Relaxed structures from a DFT study of the reaction O-H* + Hf(NMe2)4 → O-Hf(NMe2)3* + HNMe2 (first ligand exchange) on hydroxylated wurtzite ZnO(10-10), with 3.0 terminal OH, 3.0 bridging OH and 3.0 H2O per nm²

They can include metastable forms and reference structures, such as a clean host or a free molecule. Learned potentials proposed many of the starting structures, and made any amorphous part.

A slab (C6H49HfN3O80Zn64), relaxed in r2SCAN+rVV10 with the first 88 atoms held:
203
Lattice="12.9027 0 0 0 10.3924 0 0 0 35" pbc="T T F"
H 1.854 4.167 6.003
H 8.318 4.17 6.008
H 1.847 9.373 6
H 8.319 9.37 6.008
H 6.069 4.037 6.57
H 12.515 4.037 6.569
H 6.075 9.238 6.571
H 12.517 9.236 6.568
O 1.286 4.003 6.761
O 5.088 4.026 6.765
O 7.744 4.007 6.762
O 11.533 4.026 6.764
O 1.282 9.206 6.76
O 5.092 9.226 6.764
O 7.747 9.205 6.763
O 11.533 9.224 6.76
H 4.942 3.122 7.176
H 11.389 3.121 7.174
H 4.946 8.321 7.171
H 11.388 8.32 7.169
H 1.544 2.453 7.562
H 7.999 2.456 7.565
H 1.546 7.647 7.561
H 8.002 7.651 7.565
O 4.84 1.925 8.349
O 11.291 1.925 8.347
Zn 1.596 5.087 8.326
Zn 8.048 5.091 8.327
O 4.841 7.121 8.347
O 11.292 7.121 8.347
Zn 1.595 10.286 8.326
Zn 8.048 10.287 8.33
Zn 4.858 0.016 8.387
Zn 11.307 0.016 8.384
O 1.598 1.899 8.387
O 8.049 1.902 8.39
Zn 4.857 5.212 8.388
Zn 11.308 5.212 8.388
O 1.599 7.095 8.386
O 8.051 7.097 8.39
Zn 3.285 2.573 9.286
Zn 6.37 2.577 9.334
Zn 9.738 2.574 9.288
Zn 12.822 2.575 9.333
O 3.223 4.545 9.29
O 9.675 4.546 9.292
Zn 3.287 7.769 9.285
Zn 6.372 7.772 9.333
Zn 9.739 7.77 9.288
Zn 12.823 7.772 9.332
O 3.223 9.742 9.289
O 9.676 9.742 9.292
O 0.008 4.541 9.365
O 6.46 4.542 9.366
O 0.007 9.737 9.365
O 6.46 9.737 9.367
O 3.217 1.942 11.145
O 9.669 1.943 11.146
O 3.217 7.139 11.144
O 9.669 7.139 11.147
O 0 1.941 11.18
O 6.451 1.942 11.181
Zn 0.002 5.164 11.217
Zn 3.221 5.161 11.169
Zn 6.453 5.164 11.218
Zn 9.673 5.161 11.171
O 0 7.138 11.18
O 6.451 7.138 11.181
Zn 0.001 10.359 11.217
Zn 3.221 10.357 11.169
Zn 6.452 10.36 11.218
Zn 9.673 10.357 11.171
Zn 1.617 2.58 12.08
Zn 4.825 2.575 12.082
Zn 8.068 2.58 12.08
Zn 11.278 2.576 12.082
O 1.624 4.546 12.136
O 4.824 4.545 12.131
O 8.075 4.546 12.136
O 11.277 4.545 12.131
Zn 1.617 7.776 12.079
Zn 4.826 7.771 12.081
Zn 8.068 7.777 12.08
Zn 11.279 7.772 12.082
O 1.623 9.742 12.136
O 4.824 9.74 12.131
O 8.075 9.743 12.136
O 11.276 9.74 12.132
O 1.597 7.159 13.948
O 1.598 1.964 13.952
O 4.846 1.962 13.958
O 8.047 1.963 13.953
O 11.289 1.959 13.957
Zn 1.611 5.191 13.986
Zn 4.846 5.178 13.989
Zn 8.055 5.189 13.993
Zn 11.285 5.182 13.983
O 4.852 7.151 13.954
O 8.048 7.158 13.953
O 11.286 7.154 13.955
Zn 1.608 10.389 13.987
Zn 4.849 10.382 13.984
Zn 8.059 10.386 13.99
Zn 11.287 10.379 13.984
Zn 3.219 2.586 14.875
Zn 6.45 2.584 14.925
Zn 9.664 2.581 14.881
Zn 12.898 2.577 14.911
O 0.001 4.554 14.918
O 3.219 4.558 14.903
O 6.455 4.562 14.944
O 9.67 4.554 14.909
Zn 3.226 7.781 14.856
Zn 6.451 7.771 14.933
Zn 9.662 7.778 14.881
Zn 12.896 7.779 14.896
O 6.456 9.75 14.928
O 0.001 9.756 14.925
O 3.223 9.752 14.891
O 9.672 9.752 14.909
O 3.206 1.954 16.718
O 9.657 1.959 16.73
Zn 3.312 5.197 16.749
O 3.211 7.156 16.701
O 9.663 7.154 16.729
Zn 3.31 10.385 16.735
O 6.451 1.954 16.796
O 12.892 1.968 16.791
Zn 6.374 5.196 16.813
Zn 9.743 5.189 16.754
Zn 12.826 5.181 16.767
O 6.454 7.166 16.811
O 12.895 7.152 16.772
Zn 6.393 10.372 16.79
Zn 9.747 10.385 16.757
Zn 12.83 10.389 16.782
Zn 4.814 2.614 17.703
Zn 11.26 2.629 17.705
O 1.616 4.505 17.69
O 4.822 4.514 17.72
O 8.07 4.515 17.71
O 11.287 4.539 17.731
Zn 1.634 7.72 17.674
Zn 4.811 7.829 17.75
Zn 11.269 7.832 17.685
O 1.622 9.722 17.678
O 4.833 9.737 17.72
O 8.075 9.705 17.707
O 11.287 9.738 17.736
Zn 1.622 2.482 17.757
Zn 8.066 2.505 17.772
Zn 8.076 7.695 17.788
H 1.645 4.989 18.538
H 8.138 5.055 18.54
H 1.676 10.261 18.512
H 8.121 10.262 18.53
H 4.723 0.517 18.906
H 11.184 0.543 18.924
H 11.232 5.723 18.875
H 4.6 5.76 18.91
O 1.926 1.417 19.332
O 4.581 1.424 19.318
O 8.381 1.423 19.336
O 11.034 1.447 19.33
O 8.479 6.632 19.347
O 11.125 6.627 19.308
O 4.47 6.673 19.269
O 1.667 6.798 19.407
H 3.602 1.438 19.523
H 10.051 1.456 19.525
H 10.145 6.654 19.524
H 0.803 6.83 19.839
H 1.353 1.569 20.089
H 7.809 1.578 20.092
H 7.973 6.826 20.141
H 6.151 7.793 20.478
H 6.071 9.563 20.549
H 0.3 8.595 20.746
Hf 3.211 6.948 20.941
C 5.848 8.635 21.104
H 5.162 3.67 21.17
H 5.778 5.328 21.294
N 4.44 8.536 21.432
H 4.28 0.236 21.707
H 2.79 3.237 21.695
C 5.079 4.612 21.735
N 3.727 5.13 21.7
C 0.399 8.352 21.809
H 6.481 8.645 22.006
N 1.575 7.556 22.064
H 12.374 7.847 22.122
H 1.763 4.591 22.212
C 4.051 9.688 22.23
C 2.778 4.187 22.253
H 0.435 9.312 22.35
H 2.982 9.667 22.442
H 5.413 4.409 22.764
H 4.591 9.716 23.19
H 2.999 3.945 23.304
C 1.738 7.335 23.491
H 2.647 6.759 23.697
H 0.891 6.776 23.918
H 1.817 8.283 24.048

A slab (C6H49HfN3O80Zn64), relaxed in r2SCAN+rVV10 with the first 88 atoms held:
203
Lattice="12.9027 0 0 0 10.3924 0 0 0 35" pbc="T T F"
H 1.854 4.167 6.003
H 8.318 4.17 6.008
H 1.847 9.373 6
H 8.319 9.37 6.008
H 6.069 4.037 6.57
H 12.515 4.037 6.569
H 6.075 9.238 6.571
H 12.517 9.236 6.568
O 1.286 4.003 6.761
O 5.088 4.026 6.765
O 7.744 4.007 6.762
O 11.533 4.026 6.764
O 1.282 9.206 6.76
O 5.092 9.226 6.764
O 7.747 9.205 6.763
O 11.533 9.224 6.76
H 4.942 3.122 7.176
H 11.389 3.121 7.174
H 4.946 8.321 7.171
H 11.388 8.32 7.169
H 1.544 2.453 7.562
H 7.999 2.456 7.565
H 1.546 7.647 7.561
H 8.002 7.651 7.565
O 4.84 1.925 8.349
O 11.291 1.925 8.347
Zn 1.596 5.087 8.326
Zn 8.048 5.091 8.327
O 4.841 7.121 8.347
O 11.292 7.121 8.347
Zn 1.595 10.286 8.326
Zn 8.048 10.287 8.33
Zn 4.858 0.016 8.387
Zn 11.307 0.016 8.384
O 1.598 1.899 8.387
O 8.049 1.902 8.39
Zn 4.857 5.212 8.388
Zn 11.308 5.212 8.388
O 1.599 7.095 8.386
O 8.051 7.097 8.39
Zn 3.285 2.573 9.286
Zn 6.37 2.577 9.334
Zn 9.738 2.574 9.288
Zn 12.822 2.575 9.333
O 3.223 4.545 9.29
O 9.675 4.546 9.292
Zn 3.287 7.769 9.285
Zn 6.372 7.772 9.333
Zn 9.739 7.77 9.288
Zn 12.823 7.772 9.332
O 3.223 9.742 9.289
O 9.676 9.742 9.292
O 0.008 4.541 9.365
O 6.46 4.542 9.366
O 0.007 9.737 9.365
O 6.46 9.737 9.367
O 3.217 1.942 11.145
O 9.669 1.943 11.146
O 3.217 7.139 11.144
O 9.669 7.139 11.147
O 0 1.941 11.18
O 6.451 1.942 11.181
Zn 0.002 5.164 11.217
Zn 3.221 5.161 11.169
Zn 6.453 5.164 11.218
Zn 9.673 5.161 11.171
O 0 7.138 11.18
O 6.451 7.138 11.181
Zn 0.001 10.359 11.217
Zn 3.221 10.357 11.169
Zn 6.452 10.36 11.218
Zn 9.673 10.357 11.171
Zn 1.617 2.58 12.08
Zn 4.825 2.575 12.082
Zn 8.068 2.58 12.08
Zn 11.278 2.576 12.082
O 1.624 4.546 12.136
O 4.824 4.545 12.131
O 8.075 4.546 12.136
O 11.277 4.545 12.131
Zn 1.617 7.776 12.079
Zn 4.826 7.771 12.081
Zn 8.068 7.777 12.08
Zn 11.279 7.772 12.082
O 1.623 9.742 12.136
O 4.824 9.74 12.131
O 8.075 9.743 12.136
O 11.276 9.74 12.132
O 1.598 7.159 13.948
O 1.598 1.964 13.952
O 4.846 1.963 13.958
O 8.047 1.963 13.954
O 11.289 1.959 13.957
Zn 1.611 5.191 13.987
Zn 4.847 5.178 13.989
Zn 8.054 5.189 13.993
Zn 11.284 5.182 13.983
O 4.853 7.151 13.954
O 8.047 7.158 13.954
O 11.285 7.154 13.954
Zn 1.608 10.389 13.987
Zn 4.849 10.382 13.983
Zn 8.059 10.386 13.99
Zn 11.286 10.38 13.984
Zn 3.219 2.587 14.875
Zn 6.45 2.584 14.925
Zn 9.664 2.581 14.881
Zn 12.898 2.577 14.91
O 0.001 4.554 14.917
O 3.219 4.558 14.904
O 6.455 4.562 14.946
O 9.67 4.555 14.909
Zn 3.228 7.781 14.856
Zn 6.451 7.771 14.934
Zn 9.662 7.778 14.881
Zn 12.895 7.78 14.894
O 6.456 9.75 14.928
O 0.001 9.756 14.925
O 3.223 9.752 14.89
O 9.672 9.752 14.91
O 3.205 1.955 16.719
O 9.657 1.959 16.731
O 3.213 7.156 16.7
O 9.664 7.154 16.73
Zn 3.311 10.386 16.734
O 6.451 1.955 16.797
O 12.891 1.969 16.791
Zn 3.312 5.197 16.751
Zn 6.372 5.196 16.816
Zn 9.743 5.19 16.755
Zn 12.826 5.181 16.766
O 6.453 7.166 16.813
O 12.893 7.151 16.769
Zn 6.393 10.373 16.79
Zn 9.747 10.385 16.757
Zn 12.829 10.39 16.781
Zn 4.813 2.615 17.703
Zn 11.26 2.629 17.705
O 1.615 4.505 17.689
O 4.821 4.516 17.725
O 8.07 4.515 17.711
O 11.287 4.54 17.732
Zn 1.633 7.721 17.665
Zn 11.27 7.832 17.686
O 1.622 9.722 17.675
O 4.833 9.738 17.72
O 8.075 9.705 17.706
O 11.288 9.738 17.736
Zn 1.62 2.481 17.758
Zn 8.066 2.504 17.772
Zn 8.076 7.695 17.789
Zn 4.811 7.83 17.752
H 1.642 4.991 18.536
H 8.138 5.054 18.54
H 1.676 10.264 18.509
H 8.121 10.261 18.53
H 4.723 0.519 18.906
H 11.185 0.544 18.923
H 11.233 5.724 18.876
H 4.594 5.768 18.926
O 1.922 1.412 19.331
O 4.58 1.426 19.317
O 8.383 1.423 19.336
O 11.036 1.448 19.33
O 8.481 6.633 19.348
O 11.128 6.628 19.31
O 4.467 6.683 19.28
O 1.665 6.799 19.398
H 3.602 1.437 19.524
H 10.054 1.457 19.526
H 10.147 6.655 19.525
H 0.804 6.844 19.835
H 1.345 1.557 20.086
H 7.811 1.576 20.093
H 7.971 6.825 20.14
H 6.151 7.832 20.427
H 6.093 9.602 20.523
H 0.463 8.803 20.589
Hf 3.199 7.01 20.937
C 5.864 8.669 21.066
H 5.154 3.775 21.36
N 4.457 8.584 21.407
H 5.747 5.436 21.552
H 4.33 0.282 21.71
H 2.743 3.327 21.69
C 0.469 8.578 21.661
N 3.673 5.223 21.782
C 5.018 4.711 21.926
H 12.387 8.155 21.918
N 1.557 7.696 22.011
H 6.505 8.659 21.963
H 1.67 4.68 22.11
C 2.679 4.277 22.243
H 0.544 9.545 22.187
C 4.093 9.731 22.224
H 3.026 9.722 22.446
H 5.267 4.5 22.977
H 4.641 9.74 23.178
H 2.801 4.039 23.311
C 1.586 7.473 23.446
H 2.42 6.822 23.724
H 0.659 6.997 23.802
H 1.701 8.415 24.006

A slab (C6H49HfN3O80Zn64), relaxed in r2SCAN+rVV10 with the first 88 atoms held:
203
Lattice="12.9027 0 0 0 10.3924 0 0 0 35" pbc="T T F"
H 1.854 4.167 6.003
H 8.318 4.17 6.008
H 1.847 9.373 6
H 8.319 9.37 6.009
H 6.069 4.037 6.57
H 12.515 4.037 6.569
H 6.075 9.238 6.571
H 12.516 9.236 6.568
O 1.286 4.004 6.761
O 5.088 4.026 6.765
O 7.744 4.007 6.762
O 11.533 4.026 6.764
O 1.282 9.206 6.76
O 5.092 9.226 6.764
O 7.748 9.205 6.763
O 11.533 9.224 6.76
H 4.942 3.122 7.176
H 11.389 3.121 7.174
H 4.946 8.321 7.171
H 11.388 8.32 7.169
H 1.544 2.453 7.562
H 7.999 2.456 7.565
H 1.546 7.647 7.561
H 8.002 7.651 7.565
O 4.84 1.925 8.349
O 11.291 1.925 8.347
Zn 1.596 5.087 8.326
Zn 8.048 5.091 8.327
O 4.842 7.121 8.347
O 11.292 7.121 8.347
Zn 1.596 10.286 8.326
Zn 8.048 10.287 8.33
Zn 4.858 0.016 8.388
Zn 11.308 0.016 8.384
O 1.598 1.9 8.387
O 8.049 1.902 8.39
Zn 4.858 5.212 8.388
Zn 11.308 5.212 8.388
O 1.599 7.095 8.386
O 8.051 7.097 8.39
Zn 3.285 2.573 9.286
Zn 6.37 2.577 9.334
Zn 9.738 2.574 9.288
Zn 12.822 2.575 9.333
O 3.223 4.545 9.29
O 9.675 4.546 9.292
Zn 3.287 7.769 9.285
Zn 6.372 7.772 9.333
Zn 9.739 7.77 9.288
Zn 12.823 7.772 9.332
O 3.223 9.742 9.289
O 9.676 9.742 9.292
O 0.008 4.541 9.365
O 6.46 4.542 9.366
O 0.007 9.737 9.365
O 6.46 9.737 9.367
O 3.217 1.942 11.145
O 9.669 1.943 11.146
O 3.217 7.139 11.144
O 9.669 7.139 11.147
O 0 1.941 11.18
O 6.451 1.942 11.182
Zn 0.002 5.164 11.217
Zn 3.221 5.161 11.169
Zn 6.453 5.164 11.218
Zn 9.673 5.161 11.171
O 0 7.138 11.18
O 6.451 7.138 11.181
Zn 0.001 10.359 11.217
Zn 3.221 10.357 11.169
Zn 6.452 10.36 11.218
Zn 9.673 10.357 11.171
Zn 1.617 2.58 12.08
Zn 4.825 2.576 12.082
Zn 8.068 2.58 12.08
Zn 11.278 2.576 12.082
O 1.624 4.546 12.136
O 4.824 4.545 12.131
O 8.075 4.546 12.136
O 11.277 4.545 12.132
Zn 1.617 7.776 12.079
Zn 4.826 7.771 12.081
Zn 8.068 7.777 12.08
Zn 11.279 7.772 12.082
O 1.624 9.742 12.136
O 4.824 9.74 12.131
O 8.075 9.743 12.136
O 11.276 9.74 12.132
O 1.596 7.159 13.947
O 1.597 1.964 13.952
O 4.845 1.962 13.957
O 8.048 1.963 13.953
O 11.29 1.959 13.957
Zn 1.61 5.191 13.986
Zn 4.846 5.178 13.988
Zn 8.056 5.189 13.992
Zn 11.286 5.183 13.984
O 4.851 7.152 13.954
O 8.048 7.158 13.952
O 11.288 7.155 13.956
Zn 1.607 10.388 13.987
Zn 4.848 10.382 13.983
Zn 8.059 10.386 13.99
Zn 11.288 10.379 13.985
Zn 3.219 2.586 14.875
Zn 6.45 2.584 14.924
Zn 9.665 2.581 14.881
Zn 12.898 2.576 14.912
O 0.001 4.554 14.919
O 3.218 4.557 14.902
O 6.456 4.561 14.941
O 9.671 4.554 14.908
Zn 3.225 7.781 14.858
Zn 6.45 7.771 14.931
Zn 9.662 7.778 14.88
Zn 12.897 7.778 14.901
O 6.456 9.75 14.926
O 0.001 9.755 14.927
O 3.222 9.751 14.89
O 9.672 9.752 14.909
O 3.205 1.952 16.717
O 9.657 1.959 16.73
Zn 3.311 5.199 16.747
O 3.207 7.157 16.702
O 9.662 7.153 16.728
Zn 3.306 10.383 16.735
O 6.451 1.954 16.795
O 12.892 1.967 16.792
Zn 6.375 5.197 16.809
Zn 9.743 5.189 16.754
Zn 12.827 5.182 16.768
O 6.453 7.166 16.808
O 12.899 7.152 16.778
Zn 6.393 10.373 16.788
Zn 9.746 10.386 16.757
Zn 12.83 10.388 16.785
Zn 4.814 2.612 17.703
Zn 11.26 2.628 17.705
O 1.616 4.504 17.691
O 4.823 4.512 17.711
O 8.07 4.515 17.71
O 11.287 4.539 17.731
Zn 1.636 7.717 17.689
Zn 4.81 7.831 17.75
Zn 11.268 7.831 17.684
O 1.621 9.72 17.682
O 4.833 9.738 17.717
O 8.075 9.704 17.706
O 11.286 9.737 17.735
Zn 1.622 2.481 17.756
Zn 8.065 2.504 17.771
Zn 8.074 7.695 17.787
H 1.648 4.982 18.542
H 8.136 5.054 18.539
H 1.675 10.259 18.516
H 8.119 10.26 18.529
H 4.722 0.513 18.898
H 11.181 0.543 18.923
H 11.228 5.72 18.872
H 4.608 5.751 18.889
O 1.929 1.42 19.333
O 4.583 1.419 19.313
O 8.379 1.425 19.336
O 11.031 1.447 19.329
O 8.474 6.632 19.347
O 11.121 6.625 19.305
O 4.475 6.663 19.256
O 1.674 6.799 19.426
H 3.603 1.436 19.519
H 10.048 1.457 19.524
H 10.141 6.652 19.521
H 0.806 6.819 19.852
H 1.363 1.581 20.093
H 7.807 1.582 20.093
H 7.97 6.827 20.141
H 6.149 7.813 20.501
H 6.027 9.581 20.559
Hf 3.234 6.893 20.947
H 5.213 3.595 20.977
H 5.834 5.254 21.017
H 0.064 8.207 20.972
C 5.819 8.652 21.117
N 4.409 8.523 21.426
C 5.184 4.545 21.535
N 3.832 5.061 21.63
H 4.194 0.219 21.684
H 2.935 3.152 21.762
C 0.311 7.983 22.014
H 6.439 8.681 22.027
N 1.61 7.372 22.138
C 3.975 9.669 22.209
C 2.961 4.115 22.297
H 1.939 4.5 22.349
H 12.409 7.347 22.413
H 2.902 9.625 22.395
H 5.617 4.352 22.529
H 0.261 8.939 22.562
H 4.491 9.717 23.181
H 3.293 3.902 23.325
C 1.955 7.195 23.54
H 2.963 6.773 23.647
H 1.262 6.51 24.051
H 1.943 8.15 24.088

A slab (C6H49HfN3O80Zn64), relaxed in r2SCAN+rVV10 with the first 88 atoms held:
203
Lattice="12.9027 0 0 0 10.3924 0 0 0 35" pbc="T T F"
H 1.854 4.167 6.003
H 8.318 4.17 6.008
H 1.847 9.373 6
H 8.319 9.37 6.008
H 6.069 4.037 6.57
H 12.515 4.037 6.569
H 6.075 9.238 6.571
H 12.517 9.236 6.568
O 1.286 4.003 6.761
O 5.088 4.026 6.765
O 7.744 4.007 6.762
O 11.533 4.026 6.764
O 1.282 9.206 6.76
O 5.092 9.226 6.764
O 7.747 9.205 6.763
O 11.533 9.224 6.76
H 4.942 3.122 7.176
H 11.389 3.121 7.174
H 4.946 8.321 7.171
H 11.388 8.32 7.169
H 1.544 2.453 7.562
H 7.999 2.456 7.565
H 1.546 7.647 7.561
H 8.002 7.651 7.565
O 4.84 1.925 8.349
O 11.291 1.925 8.347
Zn 1.596 5.087 8.326
Zn 8.048 5.091 8.327
O 4.841 7.121 8.347
O 11.292 7.121 8.347
Zn 1.595 10.286 8.326
Zn 8.048 10.287 8.33
Zn 4.858 0.016 8.387
Zn 11.307 0.016 8.384
O 1.598 1.899 8.387
O 8.049 1.902 8.39
Zn 4.857 5.212 8.388
Zn 11.308 5.212 8.388
O 1.599 7.095 8.386
O 8.051 7.097 8.39
Zn 3.285 2.573 9.286
Zn 6.37 2.577 9.334
Zn 9.738 2.574 9.288
Zn 12.822 2.575 9.333
O 3.223 4.545 9.29
O 9.675 4.546 9.292
Zn 3.287 7.769 9.285
Zn 6.372 7.772 9.333
Zn 9.739 7.77 9.288
Zn 12.823 7.772 9.332
O 3.223 9.742 9.289
O 9.676 9.742 9.292
O 0.008 4.541 9.365
O 6.46 4.542 9.366
O 0.007 9.737 9.365
O 6.46 9.737 9.367
O 3.217 1.942 11.145
O 9.669 1.943 11.146
O 3.217 7.139 11.144
O 9.669 7.139 11.147
O 0 1.941 11.18
O 6.451 1.942 11.181
Zn 0.002 5.164 11.217
Zn 3.221 5.161 11.169
Zn 6.453 5.164 11.218
Zn 9.673 5.161 11.171
O 0 7.138 11.18
O 6.451 7.138 11.181
Zn 0.001 10.359 11.217
Zn 3.221 10.357 11.169
Zn 6.452 10.36 11.218
Zn 9.673 10.357 11.171
Zn 1.617 2.58 12.08
Zn 4.825 2.575 12.082
Zn 8.068 2.58 12.08
Zn 11.278 2.576 12.082
O 1.624 4.546 12.136
O 4.824 4.545 12.131
O 8.075 4.546 12.136
O 11.277 4.545 12.131
Zn 1.617 7.776 12.079
Zn 4.826 7.771 12.081
Zn 8.068 7.777 12.08
Zn 11.279 7.772 12.082
O 1.623 9.742 12.136
O 4.824 9.74 12.131
O 8.075 9.743 12.136
O 11.276 9.74 12.132
O 8.06 7.157 13.945
O 1.598 1.963 13.955
O 4.836 1.963 13.958
O 8.054 1.965 13.954
O 11.296 1.96 13.959
Zn 1.601 5.186 13.993
Zn 4.832 5.184 13.984
Zn 8.066 5.19 13.988
Zn 11.293 5.179 13.989
O 1.597 7.156 13.95
O 4.836 7.157 13.954
O 11.294 7.151 13.951
Zn 1.607 10.386 13.99
Zn 4.834 10.384 13.981
Zn 8.067 10.389 13.988
Zn 11.297 10.38 13.984
Zn 3.212 2.586 14.883
Zn 6.449 2.577 14.907
Zn 9.673 2.586 14.882
Zn 12.901 2.577 14.927
O -0.001 4.553 14.935
O 3.218 4.559 14.913
O 6.452 4.553 14.913
O 9.672 4.557 14.914
Zn 3.209 7.778 14.878
Zn 6.456 7.788 14.881
Zn 9.676 7.774 14.881
Zn 12.897 7.771 14.917
O 9.676 9.749 14.9
O 0.004 9.752 14.928
O 3.222 9.752 14.91
O 6.451 9.766 14.921
O 3.212 1.957 16.734
O 9.661 1.953 16.728
O 3.205 7.166 16.733
O 6.466 7.169 16.744
O 9.666 7.158 16.727
Zn 9.761 10.378 16.746
O 0.002 1.948 16.803
O 6.443 1.971 16.792
Zn 3.248 5.2 16.762
Zn 6.401 5.203 16.754
Zn 9.761 5.195 16.764
Zn 12.83 5.184 16.807
O 12.886 7.158 16.78
Zn 3.296 10.382 16.755
Zn 6.388 10.388 16.777
Zn 12.839 10.368 16.792
Zn 4.824 7.826 17.644
Zn 4.814 2.639 17.686
Zn 11.271 2.626 17.703
O 1.612 4.511 17.706
O 8.059 4.523 17.698
O 11.279 4.529 17.745
O 4.832 4.556 17.71
Zn 11.277 7.816 17.725
O 1.628 9.693 17.702
O 4.841 9.739 17.75
O 8.07 9.714 17.681
O 11.285 9.732 17.741
Zn 1.617 2.525 17.772
Zn 8.076 2.515 17.755
Zn 1.602 7.678 17.802
Zn 8.071 7.698 17.753
H 1.616 5.139 18.522
H 8.095 5.077 18.523
H 1.672 10.249 18.521
H 8.119 10.267 18.504
H 4.844 5.634 18.68
H 4.744 0.544 18.881
H 11.175 0.526 18.903
H 11.178 5.776 19.007
O 4.863 6.559 19.185
O 1.956 1.434 19.338
O 4.592 1.439 19.318
O 8.358 1.435 19.331
O 11.033 1.43 19.324
O 1.522 6.492 19.282
O 8.342 6.634 19.335
O 10.966 6.681 19.357
H 3.601 1.444 19.493
H 10.056 1.45 19.521
H 9.969 6.664 19.496
H 6.363 9.257 19.942
H 2.146 6.712 19.987
H 1.382 1.592 20.092
H 7.771 1.605 20.073
H 7.792 6.888 20.092
H 3.794 9.21 20.376
H 2.048 9.051 20.593
H 7.956 9.243 20.718
H 4.039 3.256 20.877
H 3.133 4.773 20.91
C 6.876 9.154 20.904
Hf 4.938 6.689 21.149
C 3.015 8.966 21.111
C 3.797 4.123 21.502
N 6.545 7.888 21.528
H 6.576 10.009 21.529
N 3.205 7.632 21.656
N 5.004 4.833 21.914
H 3.046 9.743 21.888
H 6.199 3.103 21.976
H 1.16 7.271 22.055
H 3.211 3.777 22.364
C 5.94 3.972 22.597
C 2.135 7.259 22.561
H 8.298 7.649 22.699
H 6.864 4.506 22.826
C 7.207 7.715 22.81
H 2.299 6.253 22.952
H 6.876 6.79 23.298
H 2.078 7.947 23.416
H 5.525 3.587 23.54
H 6.988 8.544 23.498
